DFT results

| Crystal | System | Theory | Remark | Result |
|---|---|---|---|---|
| H2S adsorbate on a clean TaC(100) substrate | coverage 0.78 per nm², intact | r2SCAN+rVV10 | - | surface deformation energy 0.08 eV; E_def(adsorbate) 0.00 eV; adsorbate-slab interaction energy, excluding deformation energies -0.87 eV; nonlocal correlation contribution to the adsorption energy (dispersion) -0.21 eV; ΔE_ZPE on adsorption 0.07 eV; top harmonic vibrational wavenumber of the adsorbate 2629 1/cm |
| Mo(NMe2)4 adsorbed on amorphous SiO2 with 4.1 F per nm² | coverage 0.69 per nm², intact | r2SCAN+rVV10 | one small patch, and a learned potential made the glass; the surface is metastable, as it has a lower form; at best metastable, as a reacted form is lower in r2SCAN+rVV10 | surface deformation energy 2.02 eV; E_def(adsorbate) 0.93 eV; adsorbate-slab interaction energy, excluding deformation energies -3.76 eV; nonlocal correlation contribution to the adsorption energy (dispersion) -0.70 eV |
| CoCp(CO)2 adsorbed on AlN(0001), with NH2 on three in four of the top Al atoms and NH3 on the rest | coverage 1.00 per nm², intact | r2SCAN+rVV10 | the slab has an unscreened polarization field | surface deformation energy 0.02 eV; E_def(adsorbate) 0.00 eV; adsorbate-slab interaction energy, excluding deformation energies -0.62 eV; nonlocal correlation contribution to the adsorption energy (dispersion) -0.38 eV |
| SO2 adsorbed on a bare CoSi2(111) slab with a Si-Co-Si surface trilayer | coverage 0.91 per nm², intact | r2SCAN+rVV10 | - | surface deformation energy 0.20 eV; E_def(adsorbate) 1.70 eV; adsorbate-slab interaction energy, excluding deformation energies -4.48 eV; nonlocal correlation contribution to the adsorption energy (dispersion) -0.28 eV; ΔE_ZPE on adsorption 0.03 eV; top harmonic vibrational wavenumber of the adsorbate 744 1/cm |
| HNMe2 adsorbed on hydroxylated wurtzite ZnO(0001), with 5.6 bridging OH per nm² | coverage 0.92 per nm², intact | r2SCAN+rVV10 | the slab has an unscreened polarization field; a bond of the surface opens | surface deformation energy 0.62 eV; E_def(adsorbate) 0.03 eV; adsorbate-slab interaction energy, excluding deformation energies -1.78 eV; nonlocal correlation contribution to the adsorption energy (dispersion) -0.33 eV |
| pyridine adsorbed on a free monolayer of h-BN | coverage 0.74 per nm², intact | r2SCAN+rVV10 | - | surface deformation energy 0.00 eV; E_def(adsorbate) 0.00 eV; adsorbate-slab interaction energy, excluding deformation energies -0.44 eV; nonlocal correlation contribution to the adsorption energy (dispersion) -0.27 eV |
| SO2 adsorbed on the clean C54 TiSi2(001) surface | coverage 0.64 per nm², intact | r2SCAN+rVV10 | the thin slab distorts; the surface is metastable, as it has a lower form; at best metastable, as a reacted form is lower in r2SCAN+rVV10 | surface deformation energy 0.21 eV; E_def(adsorbate) 1.40 eV; adsorbate-slab interaction energy, excluding deformation energies -5.06 eV; nonlocal correlation contribution to the adsorption energy (dispersion) -0.27 eV; ΔE_ZPE on adsorption 0.03 eV; top harmonic vibrational wavenumber of the adsorbate 882 1/cm |
| CF3COOH adsorbate on a clean TiO2(101) substrate (anatase phase) | coverage 0.86 per nm², intact | r2SCAN+rVV10 | - | surface deformation energy 0.37 eV; E_def(adsorbate) 0.31 eV; adsorbate-slab interaction energy, excluding deformation energies -2.01 eV; nonlocal correlation contribution to the adsorption energy (dispersion) -0.30 eV |
| SiMe3(OEt) adsorbed on Ru(0001), with a full layer of H in fcc hollows | coverage 0.99 per nm², intact | r2SCAN+rVV10 | - | surface deformation energy 0.00 eV; E_def(adsorbate) 0.02 eV; adsorbate-slab interaction energy, excluding deformation energies -0.61 eV; nonlocal correlation contribution to the adsorption energy (dispersion) -0.49 eV |
| CF4 adsorbate on NH2/NH-terminated β-Si3N4(0001) (6.0 NH2 nm⁻², 6.0 NH nm⁻²) | coverage 0.67 per nm², intact | r2SCAN+rVV10 | - | surface deformation energy 0.00 eV; E_def(adsorbate) 0.00 eV; adsorbate-slab interaction energy, excluding deformation energies -0.22 eV; nonlocal correlation contribution to the adsorption energy (dispersion) -0.15 eV; ΔE_ZPE on adsorption 0.01 eV; top harmonic vibrational wavenumber of the adsorbate 1257 1/cm |
| H2O on clean Ni(111) | coverage 1.20 per nm², intact | r2SCAN+rVV10 | - | surface deformation energy 0.06 eV; E_def(adsorbate) 0.01 eV; adsorbate-slab interaction energy, excluding deformation energies -0.66 eV; nonlocal correlation contribution to the adsorption energy (dispersion) -0.14 eV; ΔE_ZPE on adsorption 0.07 eV; top harmonic vibrational wavenumber of the adsorbate 3767 1/cm |
| acetone adsorbed on bare Cu(111) | coverage 1.14 per nm², intact | r2SCAN+rVV10 | - | surface deformation energy 0.05 eV; E_def(adsorbate) 0.06 eV; adsorbate-slab interaction energy, excluding deformation energies -0.74 eV; nonlocal correlation contribution to the adsorption energy (dispersion) -0.29 eV |
| HfBr4 adsorbed on bare α-MoO3(010) | coverage 0.77 per nm², intact | r2SCAN+rVV10 | - | surface deformation energy 0.12 eV; E_def(adsorbate) 0.26 eV; adsorbate-slab interaction energy, excluding deformation energies -0.99 eV; nonlocal correlation contribution to the adsorption energy (dispersion) -0.46 eV; ΔE_ZPE on adsorption 0.01 eV; top harmonic vibrational wavenumber of the adsorbate 262 1/cm |
| MeOH adsorbed on Si(111), with one CH3 on each top Si atom | coverage 0.87 per nm², intact | r2SCAN+rVV10 | - | surface deformation energy 0.00 eV; E_def(adsorbate) 0.00 eV; adsorbate-slab interaction energy, excluding deformation energies -0.20 eV; nonlocal correlation contribution to the adsorption energy (dispersion) -0.11 eV; ΔE_ZPE on adsorption 0.02 eV; top harmonic vibrational wavenumber of the adsorbate 3809 1/cm |
| AlMe3 adsorbed on hydroxylated monoclinic HfO2(-111), with 2.3 terminal OH and 2.3 bridging OH per nm² | coverage 0.76 per nm², intact | r2SCAN+rVV10 | - | surface deformation energy 1.05 eV; E_def(adsorbate) 2.32 eV; adsorbate-slab interaction energy, excluding deformation energies -5.54 eV; nonlocal correlation contribution to the adsorption energy (dispersion) -0.48 eV |
| tBuCOOH adsorbed on TiN(111), with a full layer of O in the places of the next N | coverage 1.08 per nm², intact | r2SCAN+rVV10 | an idealized termination; at best metastable, as a reacted form is lower in r2SCAN+rVV10; a bond of the surface opens | surface deformation energy 1.48 eV; E_def(adsorbate) 0.27 eV; adsorbate-slab interaction energy, excluding deformation energies -2.69 eV; nonlocal correlation contribution to the adsorption energy (dispersion) -0.26 eV |
| iPrOH adsorbed on Si0.5Ge0.5(100)-(2×1), with one Cl on each dimer atom | coverage 0.82 per nm², intact | r2SCAN+rVV10 | one random arrangement of the alloy | surface deformation energy 0.18 eV; E_def(adsorbate) 0.04 eV; adsorbate-slab interaction energy, excluding deformation energies -0.54 eV; nonlocal correlation contribution to the adsorption energy (dispersion) -0.27 eV |
| hexamethyldisiloxane adsorbed on hydroxylated α-Al2O3(0001), with 15.3 bridging OH per nm² | coverage 0.73 per nm², intact | r2SCAN+rVV10 | - | surface deformation energy 0.01 eV; E_def(adsorbate) 0.05 eV; adsorbate-slab interaction energy, excluding deformation energies -0.83 eV; nonlocal correlation contribution to the adsorption energy (dispersion) -0.49 eV |
| SiCl4 adsorbate on a distorted, bare cubic TaN(100) slab | coverage 0.65 per nm², intact | r2SCAN+rVV10 | partly dissociated, with a bond stretched by over 18%; the thin slab distorts; the surface is metastable, as it has a lower form; at best metastable, as a reacted form is lower in r2SCAN+rVV10 | surface deformation energy 0.80 eV; E_def(adsorbate) 5.50 eV; adsorbate-slab interaction energy, excluding deformation energies -9.29 eV; nonlocal correlation contribution to the adsorption energy (dispersion) -0.64 eV; ΔE_ZPE on adsorption -0.01 eV; top harmonic vibrational wavenumber of the adsorbate 519 1/cm |
| SiF4 adsorbate on a clean RuAl(110) substrate | coverage 1.00 per nm², intact | r2SCAN+rVV10 | partly dissociated, with a bond stretched by over 18%; at best metastable, as a reacted form is lower in r2SCAN+rVV10 | surface deformation energy 0.24 eV; E_def(adsorbate) 5.15 eV; adsorbate-slab interaction energy, excluding deformation energies -5.90 eV; nonlocal correlation contribution to the adsorption energy (dispersion) -0.35 eV; ΔE_ZPE on adsorption -0.04 eV; top harmonic vibrational wavenumber of the adsorbate 917 1/cm |
| Ga(NMe2)3 adsorbed on fluorinated bixbyite In2O3(111), with 10.1 F per nm² | coverage 0.56 per nm², intact | r2SCAN+rVV10 | the gap nearly closes, so it's sensitive to the cell and method; one of several forms of this termination; a bond of the surface opens | surface deformation energy 2.21 eV; E_def(adsorbate) 1.66 eV; adsorbate-slab interaction energy, excluding deformation energies -7.41 eV; nonlocal correlation contribution to the adsorption energy (dispersion) -0.84 eV |
| 3-hexyne adsorbed on bare Cu2O(111) | coverage 0.81 per nm², intact | r2SCAN+rVV10 | the surface is metastable, as it has a lower form; a bond of the surface opens | surface deformation energy 2.55 eV; E_def(adsorbate) 3.23 eV; adsorbate-slab interaction energy, excluding deformation energies -7.75 eV; nonlocal correlation contribution to the adsorption energy (dispersion) -0.46 eV |
| SiMe2(NMe2)2 adsorbed on hydroxylated bixbyite Y2O3(111), with 3.1 bridging OH per nm² | coverage 0.52 per nm², intact | r2SCAN+rVV10 | - | surface deformation energy 0.14 eV; E_def(adsorbate) 0.59 eV; adsorbate-slab interaction energy, excluding deformation energies -1.80 eV; nonlocal correlation contribution to the adsorption energy (dispersion) -0.66 eV |
| W(CO)6/fluorinated m-ZrO2(-111) (18.0 F nm⁻²) | coverage 0.75 per nm², intact | r2SCAN+rVV10 | the surface is metastable, as it has a lower form; a bond of the surface opens | surface deformation energy 0.29 eV; E_def(adsorbate) 0.07 eV; adsorbate-slab interaction energy, excluding deformation energies -1.05 eV; nonlocal correlation contribution to the adsorption energy (dispersion) -0.45 eV |
| atomic O adsorbed on bare 4H-SiC(11-20) | coverage 0.93 per nm² | r2SCAN+rVV10 | a bond of the surface opens | surface deformation energy 3.35 eV; adsorbate-slab interaction energy, excluding deformation energies -8.87 eV; nonlocal correlation contribution to the adsorption energy (dispersion) -0.12 eV; ΔE_ZPE on adsorption 0.10 eV; top harmonic vibrational wavenumber of the adsorbate 713 1/cm |
| WCl6 on Ir(111) precovered with 0.25 ML O in fcc sites, (2×2) cell | coverage 0.98 per nm², intact | r2SCAN+rVV10 | partly dissociated, with a bond stretched by over 18%; at best metastable, as a reacted form is lower in r2SCAN+rVV10 | surface deformation energy 0.21 eV; E_def(adsorbate) 2.04 eV; adsorbate-slab interaction energy, excluding deformation energies -3.89 eV; nonlocal correlation contribution to the adsorption energy (dispersion) -0.84 eV |
| AlMe3 adsorbed on bare rutile SnO2(110) | coverage 0.78 per nm², intact | r2SCAN+rVV10 | the gap nearly closes, so it's sensitive to the cell and method; at best metastable, as a reacted form is lower in r2SCAN+rVV10 | surface deformation energy 0.37 eV; E_def(adsorbate) 0.65 eV; adsorbate-slab interaction energy, excluding deformation energies -2.88 eV; nonlocal correlation contribution to the adsorption energy (dispersion) -0.44 eV |
| tricarbonyl(1,3-cyclohexadiene)ruthenium adsorbed on bare β-Mo2N(001) | coverage 0.69 per nm², intact | r2SCAN+rVV10 | the surface is metastable, as it has a lower form; at best metastable, as a reacted form is lower in r2SCAN+rVV10 | surface deformation energy 1.74 eV; E_def(adsorbate) 3.82 eV; adsorbate-slab interaction energy, excluding deformation energies -9.20 eV; nonlocal correlation contribution to the adsorption energy (dispersion) -0.99 eV |
| benzene adsorbed on bare NiAl(110) | coverage 1.08 per nm², intact | r2SCAN+rVV10 | - | surface deformation energy 0.00 eV; E_def(adsorbate) 0.00 eV; adsorbate-slab interaction energy, excluding deformation energies -0.52 eV; nonlocal correlation contribution to the adsorption energy (dispersion) -0.34 eV |
| PH3 on clean Co(0001) | coverage 1.19 per nm², intact | r2SCAN+rVV10 | at best metastable, as a reacted form is lower in r2SCAN+rVV10 | surface deformation energy 0.11 eV; E_def(adsorbate) 0.37 eV; adsorbate-slab interaction energy, excluding deformation energies -2.08 eV; nonlocal correlation contribution to the adsorption energy (dispersion) -0.26 eV; ΔE_ZPE on adsorption 0.03 eV; top harmonic vibrational wavenumber of the adsorbate 2356 1/cm |
| SiMe3Cl adsorbed on bare NiSi(010), in the setting Pnma, whose b is the shortest axis | coverage 0.89 per nm², intact | r2SCAN+rVV10 | the thin slab distorts; the surface is metastable, as it has a lower form; at best metastable, as a reacted form is lower in r2SCAN+rVV10 | surface deformation energy 0.10 eV; E_def(adsorbate) 0.04 eV; adsorbate-slab interaction energy, excluding deformation energies -0.84 eV; nonlocal correlation contribution to the adsorption energy (dispersion) -0.38 eV |
| BuNH2 adsorbed on bare monoclinic WO3(001) | coverage 0.92 per nm², intact | r2SCAN+rVV10 | - | surface deformation energy 0.32 eV; E_def(adsorbate) 0.06 eV; adsorbate-slab interaction energy, excluding deformation energies -2.26 eV; nonlocal correlation contribution to the adsorption energy (dispersion) -0.47 eV |